{"compound": "K2PtS2", "space_group": "C2/m, monoclinic", "system": "Ga replacing Pt, 1 in 7", "method": "PET-OMat-S (machine-learned potential)", "substitution energy E_sub [eV]": 0.71}
{"compound": "BaFe2S4", "space_group": "P6_3, hexagonal", "system": "Zn replacing Fe, 1 in 8", "method": "GGA-PBEsol", "highest spin moment of any atom [μ_B]": 2.788}
{"compound": "CdFNZn (11-20) surface", "space_group": "P3m1, trigonal", "system": "6.8 Å film", "method": "GGA-PBEsol", "ionization potential (IP) [eV]": 4.94}
{"compound": "TiTaAl4", "space_group": "P2/m", "system": "(100) surface, 6.0 Å film", "method": "DFT-LDA", "specific surface energy [J m⁻²]": 2.00}
{"compound": "ordered AlP0.75As0.25", "space_group": "R3m, rhombohedral", "method": "GGA-PBE", "calculated max. energy gap near EF [eV]": 1.353, "calculated E_LUMO − E_HOMO [eV]": 1.353}
{"compound": "AsCuPY", "space_group": "P4/nmm, tetragonal", "system": "Pb replacing As, 25% Pb", "method": "GGA-PBEsol", "remark": "doubtful", "DOS within ~0.4 eV of EF [states/eV per atom]": 0.255}
{"compound": "ordered Ga0.8Al0.2Sb (100) surface", "space_group": "Imm2, orthorhombic", "system": "8.8 Å film", "method": "GGA-PBE", "ionization potential (IP) [eV]": 4.61}
{"compound": "ordered Cd0.25Hg0.25Zn0.5S", "space_group": "Cm, monoclinic", "method": "GGA-PBEsol", "remark": "doubtful", "direction-averaged optical dielectric constant": 7.128, "orientationally averaged refractive index in the long-wavelength limit": 2.670}
{"compound": "α′-Ag3In", "method": "LDA (VWN)", "DOS within ~0.2 eV of EF [states/eV per atom]": 0.311, "mean Fermi velocity ⟨vF⟩ [10⁵ m/s]": 12.14}
{"compound": "CaMgS2 (10-10) surface", "space_group": "R-3m, rhombohedral", "system": "4.5 Å film", "method": "MACE-MPA-0 (machine-learned potential)", "specific surface energy [J m⁻²]": 0.73}
{"compound": "luzonite-type InGa3P4", "space_group": "P-43m", "method": "GGA-PBE", "calculated band gap Eg [eV]": 1.02}
{"compound": "S2Se2SnZr", "system": "2D sheet", "method": "GGA-PBE", "a-axis length [Å]": 3.730, "lattice parameter b [Å]": 6.581, "vertical height h between the lowest and highest atoms [Å]": 3.294}
{"compound": "Nowotny–Juza lithium zinc phosphide", "system": "Ni replacing Li, 1 in 16", "method": "DFT-LDA", "substitution energy E_sub [eV]": 1.90}
{"compound": "CNNbTa", "space_group": "R3m, rhombohedral", "system": "neutral missing C atom, 28-atom cell, from the pure elements", "method": "vdW-DF", "remark": "doubtful: it includes the strain energy of another functional's geometry", "formation energy E_f [eV]": 0.60}
{"compound": "AlAs2Ga2N (100) surface", "space_group": "I-4m2, tetragonal", "system": "3.8 Å film", "method": "GGA-PBE", "mean distance to the closest neighbouring atom [Å]": 2.165, "film thickness (nucleus to nucleus) [Å]": 3.634, "min. internuclear distance [Å]": 1.866}
{"compound": "O4TiV (010) surface", "space_group": "Cmmm, orthorhombic", "system": "12.9 Å film", "method": "DFT-LDA", "E_vac − EF [eV]": 5.45}
{"compound": "HfZr3Si4C8", "space_group": "Cm", "method": "PET-MAD-S 1.6 (machine-learned potential)", "atomic volume [Å^3/atom]": 12.8}
{"compound": "LaNi2Si2", "system": "(100)-oriented film, about 8 Å thick (on the ordered crystal's own axes)", "method": "r2SCAN+rVV10", "remark": "doubtful", "DOS within ~0.2 eV of EF [states/eV per atom]": 0.670}
{"compound": "Co2FeNi3 (110) surface", "space_group": "P4mm, tetragonal", "system": "5.2 Å film", "method": "GGA-PBEsol", "specific surface energy [J m⁻²]": 2.82}
{"compound": "ordered MgSn0.5Si0.5N2", "space_group": "I-4, tetragonal", "system": "neutral missing Sn atom, 32-atom cell, from the pure elements", "method": "GGA-PBEsol", "formation energy E_f [eV]": 7.69}
{"compound": "Cd3MgS6Zn2", "space_group": "P1, triclinic", "system": "neutral missing Cd atom (site 3 of 3), 24-atom cell", "method": "GGA-PBE", "remark": "doubtful: the moment doesn't fit the electron count, so bands are partly filled on this k-mesh", "total spin magnetic moment of the cell [μ_B]": 1.831, "highest spin moment of any atom [μ_B]": 0.254}
{"compound": "Cs2HgCl4", "space_group": "P21", "method": "GGA-PBEsol", "average distance from Hg to its 4 nearest neighbors [Å]": 2.499}
{"compound": "AsNa6PS4Se4", "space_group": "P1, triclinic", "method": "revTPSS", "harmonic mean of the directional hole effective masses [m₀]": 0.856}
{"compound": "SrCu2Sb2", "space_group": "P4/nmm", "method": "GGA-PBE", "atomic volume [Å^3/atom]": 23.0}
{"compound": "GeSi2N4", "space_group": "Pm", "system": "neutral N vacancy (site 5 of 8), 28-atom cell", "method": "RPBE", "remark": "doubtful", "total spin magnetic moment of the cell [μ_B]": 0.216, "highest spin moment of any atom [μ_B]": 0.055}
{"compound": "Pt", "space_group": "Fm-3m", "method": "GGA-PBE", "remark": "doubtful", "DOS within ~0.4 eV of EF [states/eV per atom]": 1.560}
{"compound": "ordered Mg0.5Zn0.5O", "space_group": "P4/mmm, tetragonal", "system": "La replacing Mg, 1 in 8", "method": "optB86b-vdW", "remark": "doubtful: it includes the strain energy of another functional's geometry", "substitution energy E_sub [eV]": 1.37}
{"compound": "ordered MoSeTe0.5S0.5", "system": "2D sheet", "method": "GGA-PBE", "mixing energy relative to isostructural MoSeTe and MoSeS sheets [meV/atom]": 24.71}
{"compound": "BO4Sb (100) surface", "space_group": "I-4, tetragonal", "system": "12.0 Å film", "method": "DFT-LDA", "remark": "doubtful: it includes the strain energy of another functional's geometry", "specific surface energy [J m⁻²]": 1.34}
{"compound": "MoReSe4", "space_group": "Cm, monoclinic", "method": "DFT-LDA", "DOS within ~0.2 eV of EF [states/eV per atom]": 0.430}
{"compound": "CsMnSb", "space_group": "P4/nmm", "system": "neutral B interstitial, 24-atom cell", "method": "DFT-LDA", "calculated max. energy gap near EF [eV]": 0.417, "calculated E_LUMO − E_HOMO [eV]": 0.000}
{"compound": "CoCu3Sn4 (10-10) surface", "space_group": "P-3m1, trigonal", "system": "3.5 Å film", "method": "GGA-PBEsol", "E_vac − EF [eV]": 4.44}